PET-MAD-S 1.6 (machine-learned potential) gives MgAl7 (R-3m) a heat of formation of 0.02 eV per atom. HSE03 predicts that the (010) surface of SnGe2Te3 (#8) (4.2-Å-thick slab) has an electron affinity χ of 3.75 eV. optB88-vdW gives Bi at the Se position (Bi(Se)) (site 1 of 4) in ordered Hf0.5Zr0.5Se2 (#164) (sublattice concentration 1/24) (remark: doubtful: the moment doesn't fit the electron count, so bands are partly filled on this k-mesh) a calculated HOMO-LUMO energy gap ΔEHL of 0.000 eV. PBE predicts that the (110) surface of NbRu2Al (P4/mmm) (8.8 Å film) has a mean distance to the closest neighbouring atom of 2.605 angstrom, a film thickness (nucleus to nucleus) of 6.740 angstrom and a closest atom–atom distance of 2.545 angstrom.